DFT results

crystal; symmetry; system; functional; calculated band gap [eV]
Ag3RhCo6; P3m1; on the lattice of Ir3RhCo6; HSE06; 0.00